Calculated properties

| Compound | Space group | Case | Method | Result |
|---|---|---|---|---|
| WO3 | P-421m | (001) surface, on: cation | r²SCAN+U | cation-site H2O adsorption energy -0.93 eV; cation-site NH3 adsorption energy -1.28 eV; cation-site adsorption energy of H2O relative to that of NH3 0.35 eV |
| tetragonal Al8CsLaMg8N16Sr2 | I4/m | - | DFT (r2SCAN) | shear modulus G 84 GPa; Young's modulus E 209 GPa |
| cubic CMo3Re2 | P4_132 | - | DFT-PBEsol | shear modulus G 58 GPa; Young's modulus E 165 GPa |
| tetragonal B2Ti | I4_1/amd | (103)-oriented surface | DFT-PBEsol | E_surf 4.22 J/m² |
| rhombohedral La2Pd6Si | R-3m | (10-14)-oriented surface | DFT (r2SCAN) | electron work function 3.99 eV |
| monoclinic Pd7RhS8 | Pm | - | DFT (r2SCAN) | magnetization M 0.00 μ_B/atom |
| orthorhombic Mg4Se3Te | Pmn2_1 | - | r²SCAN+rVV10 | V/N 27.7 Å³ per atom |
| SrLa3V4O12 | Pm | - | DFT (r2SCAN) | V/N 11.8 Å³ per atom |